First-principles data

Within r2SCAN shifted to the HSE06 gap, Y3AgGeS7 (space group P63) is found to have an ordinary-ray index of refraction at a wavelength of 589 nm of 2.78 and a RI at 589 nm (along c) of 2.75.
Within r2SCAN+U shifted to the HSE06 gap, Cs2TiF5 (space group Pmmm) is found to have an index of refraction along a at a wavelength of 589 nm of 1.46, a refractive index along the b axis at 589 nm of 1.48 and a RI at 589 nm (along c) of 1.48.
Na(H3PO4)(H2PO4) (hemisodium phosphate) (space group P2_1/c) was studied in r2SCAN shifted to the HSE06 gap, where its n(589 nm) at 30° from the a axis equals 1.46, its RI at 589 nm (29° from the c axis) equals 1.50 and its refractive index along the b axis at 589 nm equals 1.51.
Within r2SCAN+rVV10 shifted to the HSE06 gap, TlCoZrSe3 (space group P2_1/m) is found to have a n(589 nm) at 29° from the a axis of 3.48, a refractive index along the b axis at 589 nm of 3.64 and a RI at 589 nm (50° from the c axis) of 4.11.
Within r2SCAN+rVV10 shifted to the HSE06 gap, RbLaMnS3 (space group Cmcm) is found to have an index of refraction along a at a wavelength of 589 nm of 2.28, a refractive index along the b axis at 589 nm of 2.08 and a RI at 589 nm (along c) of 2.29.
Within r2SCAN+rVV10 shifted to the HSE06 gap, RbKCu4P2 (space group I-4m2) is found to have an ordinary-ray index of refraction at a wavelength of 589 nm of 3.76 and a RI at 589 nm (along c) of 4.02.
Within r2SCAN+rVV10 shifted to the HSE06 gap, ThNBr (thorium nitride bromide) (space group P4/nmm) is found to have an ordinary-ray index of refraction at a wavelength of 589 nm of 2.47 and a RI at 589 nm (along c) of 2.40.
Within r2SCAN shifted to the HSE06 gap, ν-dysprosium borate is found to have a n(589 nm) at 61° from the a axis of 1.76, a real part of the refractive index at 589 nm with the electric field 33° off the b axis of 1.83 and a n(589 nm) at 31° from the a axis of 1.86.
Within r2SCAN shifted to the HSE06 gap, Rb3ScNp2O9 (space group P-3m1) is found to have an ordinary-ray index of refraction at a wavelength of 589 nm of 2.24 and a RI at 589 nm (along c) of 2.25.
C16H16CuO4 (space group P-1) was studied in r2SCAN+rVV10 shifted to the HSE06 gap, where its real part of the refractive index at 589 nm with the electric field 40° off the b axis equals 1.67, its n(589 nm) at 28° from the a axis equals 1.82 and its RI at 589 nm (46° from the c axis) equals 1.89.
C10H17NO3 (space group P2_1) was studied in r2SCAN+rVV10 shifted to the HSE06 gap, where its RI at 589 nm (39° from the c axis) equals 1.56, its n(589 nm) at 49° from the a axis equals 1.62 and its refractive index along the b axis at 589 nm equals 1.64.
Cu2Cd3P10 (space group R3m) was studied in r2SCAN shifted to the HSE06 gap, where its ordinary-ray index of refraction at a wavelength of 589 nm equals 4.07 and its RI at 589 nm (along c) equals 4.10.
C8H6N4OS (space group P-1) was studied in r2SCAN+rVV10 shifted to the HSE06 gap, where its RI at 589 nm (36° from the c axis) equals 1.74, its real part of the refractive index at 589 nm with the electric field 46° off the b axis equals 1.90 and its n(589 nm) at 28° from the a axis equals 1.95.
Hf2Pt2GaBi (space group I-42d) was studied in r2SCAN shifted to the HSE06 gap, where its ordinary-ray index of refraction at a wavelength of 589 nm equals 5.24 and its RI at 589 nm (along c) equals 5.30.
Rb3Mn2Br2Cl5 (space group I4/mmm) was studied in r2SCAN+U+rVV10 shifted to the HSE06 gap, where its ordinary-ray index of refraction at a wavelength of 589 nm equals 1.76 and its RI at 589 nm (along c) equals 1.77.
Within r2SCAN+rVV10 shifted to the HSE06 gap, TaMoS4 (space group Cm) is found to have an index of refraction for 589 nm light polarized perpendicular to the bc-plane of 2.58, a RI at 589 nm (along c) of 3.00 and a refractive index along the b axis at 589 nm of 3.31.
Within r2SCAN shifted to the HSE06 gap, LiCuU2O2Se2 (space group P-4m2) is found to have an ordinary-ray index of refraction at a wavelength of 589 nm of 2.67 and a RI at 589 nm (along c) of 2.72.
Within r2SCAN+rVV10 shifted to the HSE06 gap, AuSO4 (gold(II) sulfate) (space group Pbca) is found to have an index of refraction along a at a wavelength of 589 nm of 2.16, a refractive index along the b axis at 589 nm of 2.00 and a RI at 589 nm (along c) of 2.55.
Rb2PbSnSb2 (space group P3m1) was studied in r2SCAN shifted to the HSE06 gap with spin–orbit coupling, where its ordinary-ray index of refraction at a wavelength of 589 nm equals 3.99 and its RI at 589 nm (along c) equals 2.92.
Within r2SCAN+rVV10 shifted to the HSE06 gap, C18H11N3O2 (space group P1) is found to have a real part of the refractive index at 589 nm with the electric field 37° off the b axis of 1.76, a RI at 589 nm (29° from the c axis) of 2.39 and a n(589 nm) at 43° from the a axis of 4.43.
La2Bi7O14 (space group P1) was studied in r2SCAN shifted to the HSE06 gap, where its index of refraction at 589 nm approximately perpendicular to the bc-plane equals 1.96, its RI at 589 nm (50° from the c axis) equals 2.21 and its real part of the refractive index at 589 nm with the electric field 33° off the b axis equals 2.34.
Within r2SCAN+U shifted to the HSE06 gap, Mg6NiCoO8 (space group P4/mmm) is found to have an ordinary-ray index of refraction at a wavelength of 589 nm of 1.84 and a RI at 589 nm (along c) of 1.81.
C5H11MnNO6 (space group Cc) was studied in r2SCAN+U+rVV10 shifted to the HSE06 gap, where its RI at 589 nm (52° from the c axis) equals 1.54, its n(589 nm) at 20° from the a axis equals 1.58 and its refractive index along the b axis at 589 nm equals 1.60.
Within r2SCAN shifted to the HSE06 gap, Rb3RuH7 (space group Fmm2) is found to have an index of refraction along a at a wavelength of 589 nm of 1.82, a refractive index along the b axis at 589 nm of 1.85 and a RI at 589 nm (along c) of 1.82.